Calculated properties

Formula  Symmetry  Case  Theory  Calculated direct band gap [eV]
Ga<sub>2</sub>InP<sub>3</sub>  Cm  uniaxially strained by +2.25% along [100], zero transverse strain  PBE  1.043